Simulation summary

zinc germanium diarsenide (ZnGeAs2) [R3m, No. 160], (11-20) face, t_film = 8.0 Å | PBE+D3(BJ) | ionization energy: 4.83 eV
Ti2AlN MAX phase, neutral Al-on-Ti antisite (Al_Ti), simulation box of 32 atoms | GGA-PBE | N(E) within ~0.4 eV of E_F: 0.432 states/eV per atom
NiAs-type SnCu(10-10) surface [P63/mmc, No. 194], t_film = 14.1 Å | GGA-PBE (remark: doubtful: it includes the strain energy of another functional's geometry) | surface energy per unit area: 0.98 J m-2
TaWN2 [P-6m2], (11-20) surface, 4.3 Å film | r²SCAN | work function Φ: 4.03 eV